DFT results

GaEt3 adsorbed on α-cristobalite SiO2(101) with 4.9 single silanols per nm² (0.61 intact molecules per nm²) was studied in r2SCAN+rVV10, where its Bader charge on the adsorbate (net, positive for electron loss) equals 0.00 e and its vacuum-level change caused by the adsorbate equals 0.04 eV. Within r2SCAN+rVV10, Ru(EtCp)2 adsorbed on bare Ge(100), with buckled dimers (p(2×2)) (0.78 intact molecules per nm²) is found to have a Bader charge on the adsorbate (net, positive for electron loss) of 0.33 e and a vacuum-level change caused by the adsorbate of -1.58 eV. Within r2SCAN+rVV10, acetylacetone (enol) adsorbed on fluorinated β-Ga2O3(010), with 2.9 terminal F and 8.7 bridging F per nm² (coverage 0.73 per nm², intact) (remark: the surface is metastable, as it has a lower form) is found to have a Bader charge on the adsorbate (net, positive for electron loss) of 0.16 e and a vacuum-level change caused by the adsorbate of -1.30 eV. iPrOH adsorbed on bare Ru(0001) (0.99 intact molecules per nm²) was studied in r2SCAN+rVV10, where its Bader charge on the adsorbate (net, positive for electron loss) equals 0.02 e and its adsorption-induced work function change equals -1.03 eV. Within rev-vdW-DF2, Ta(CH3O)3(NH)(ads) on nitrogen-terminated ε-TaN(10-11) is found to have a Bader charge on the adsorbate (net) of -0.53 e, a work-function difference between the surface with and without the adsorbate, one adsorbate per 1.12 nm² of -0.95 eV and a highest-frequency harmonic mode of the adsorbate of 3267 cm^-1. Within r2SCAN+rVV10, AlH3(NMe3) adsorbed on bare RuAl(110) (1.00 intact molecules per nm²) (remark: partly dissociated, with a bond stretched by over 18%) is found to have a Bader charge on the adsorbate (net, positive for electron loss) of 0.60 e and an adsorption-induced work function change of -1.33 eV. trisilylamine adsorbed on β-Si3N4(0001) with 6.0 NH2 and 6.0 NH per nm² (0.67 intact molecules per nm²) was studied in r2SCAN+rVV10, where its Bader charge on the adsorbate (net, positive for electron loss) equals -0.03 e and its vacuum-level change caused by the adsorbate equals 0.31 eV. Within rev-vdW-DF2, Ti(CH3CH(CH3)O) adsorbed on Si-terminated C49-TiSi2(021) (axes a < c < b) is found to have a Bader charge on the adsorbate (net) of 0.84 e, a work-function difference between the surface with and without the adsorbate, one adsorbate per 1.36 nm² of -0.52 eV and a highest-frequency harmonic mode of the adsorbate of 3025 cm^-1. Within r2SCAN+rVV10, AlCl3 on a single free h-BN sheet (0.74 intact molecules per nm²) is found to have a Bader charge on the adsorbate (net, positive for electron loss) of -0.01 e and a vacuum-level change caused by the adsorbate of 1.08 eV. SiMe4 adsorbed on hydroxylated α-Al2O3(0001), with 15.3 bridging OH per nm² (0.73 intact molecules per nm²) was studied in r2SCAN+rVV10, where its Bader charge on the adsorbate (net, positive for electron loss) equals 0.00 e and its vacuum-level change caused by the adsorbate equals 0.25 eV. Within r2SCAN+rVV10, MoOCl4/fluorinated m-HfO2(-111) (18.3 F nm⁻²) (0.76 intact molecules per nm²) (remark: the surface is metastable, as it has a lower form) is found to have a Bader charge on the adsorbate (net, positive for electron loss) of 0.02 e and a vacuum-level change caused by the adsorbate of 0.24 eV. Within rev-vdW-DF2, NH on Si-terminated Mo3Si(110) is found to have a Bader charge on the adsorbate (net) of -1.21 e, a work-function difference between the surface with and without the adsorbate, one adsorbate per 1.35 nm² of -0.21 eV and a highest-frequency harmonic mode of the adsorbate of 3437 cm^-1. Within rev-vdW-DF2, atomic Ni adsorbed on Al/Ni-terminated NiAl(110) precovered with 6.4 CH per nm² (A = 0.94 nm²) (remark: the layer rearranges into a lower form than its reference) is found to have a Bader charge on the adsorbate (net) of -0.02 e, a work function change upon adsorption, ΔΦ of -0.16 eV and a highest-frequency harmonic mode of the adsorbate of 276 cm^-1. CHC-precovered Rh(111) (4.0 CHC per nm²) with adsorbed CH4 (A = 1.01 nm²) was studied in rev-vdW-DF2 (remark: the surface itself rearranges), where its Bader charge on the adsorbate (net) equals -0.01 e, its work function change upon adsorption, ΔΦ equals 0.00 eV and its highest-frequency harmonic mode of the adsorbate equals 3050 cm^-1. EtOH adsorbed on hydroxylated anatase TiO2(001), with 4.7 terminal OH per nm² (0.78 intact molecules per nm²) was studied in r2SCAN+rVV10 (remark: the real surface's reconstruction is left out), where its Bader charge on the adsorbate (net, positive for electron loss) equals 0.09 e and its vacuum-level change caused by the adsorbate equals -0.63 eV. Within r2SCAN+rVV10, SiCl4 on an otherwise clean Ir(111) surface (0.98 intact molecules per nm²) (remark: at best metastable, as a reacted form is lower in r2SCAN+rVV10) is found to have a Bader charge on the adsorbate (net, positive for electron loss) of -0.17 e and an adsorption-induced work function change of -0.07 eV. Within r2SCAN+rVV10, HBr on the unpassivated (111) face of bixbyite-phase In2O3 (0.56 intact molecules per nm²) (remark: at best metastable, as a reacted form is lower in r2SCAN+rVV10) is found to have a Bader charge on the adsorbate (net, positive for electron loss) of 0.03 e and a vacuum-level change caused by the adsorbate of -0.19 eV. adsorbed OH on tetragonal MoSi2(112) (Si termination, 7.3 O/nm² preadsorbed) (A = 1.24 nm²) was studied in rev-vdW-DF2 (remark: the surface itself rearranges; the layer rearranges into a lower form than its reference; the layer has a lower arrangement that the search missed; may include a further rebuilding of the surface), where its Bader charge on the adsorbate (net) equals -0.85 e, its work function change upon adsorption, ΔΦ equals -0.40 eV and its highest-frequency harmonic mode of the adsorbate equals 3584 cm^-1. Pt(cyclo[C(CH2)CHCHCHCH]) adsorbed on Si-terminated PtSi(011) (axes b < a < c) was studied in rev-vdW-DF2, where its Bader charge on the adsorbate (net) equals -1.54 e, its work-function difference between the surface with and without the adsorbate, one adsorbate per 1.58 nm² equals -0.61 eV and its highest-frequency harmonic mode of the adsorbate equals 3133 cm^-1. Within rev-vdW-DF2, CH2CHCH adsorbed on Co/Si-terminated CoSi2(110) is found to have a Bader charge on the adsorbate (net) of -1.38 e, a work-function difference between the surface with and without the adsorbate, one adsorbate per 1.21 nm² of -0.38 eV and a highest-frequency harmonic mode of the adsorbate of 3038 cm^-1. Within rev-vdW-DF2, COH* on Al/Sc-terminated Al3Sc(111) is found to have a Bader charge on the adsorbate (net) of -1.74 e, a work-function difference between the surface with and without the adsorbate, one adsorbate per 1.16 nm² of -0.11 eV and a highest-frequency harmonic mode of the adsorbate of 3549 cm^-1. Mo(CO)6 on H/Mo(110) at an H precoverage of 4.6 atoms/nm² (A = 1.75 nm²) was studied in rev-vdW-DF2, where its Bader charge on the adsorbate (net) equals -3.04 e, its work function change upon adsorption, ΔΦ equals 0.29 eV and its highest-frequency harmonic mode of the adsorbate equals 2020 cm^-1. Within r2SCAN+rVV10, PH3 adsorbate on TiN(111) with a mixed O/O-H termination (2:1) that completely fills the next-layer N sites (1.08 intact molecules per nm²) (remark: an idealized termination) is found to have a Bader charge on the adsorbate (net, positive for electron loss) of 0.05 e and an adsorption-induced work function change of -0.17 eV. CCHCHCHCCC* on Al/Co-terminated CoAl(110) was studied in rev-vdW-DF2, where its Bader charge on the adsorbate (net) equals -2.49 e, its work-function difference between the surface with and without the adsorbate, one adsorbate per 0.91 nm² equals -0.53 eV and its highest-frequency harmonic mode of the adsorbate equals 3076 cm^-1.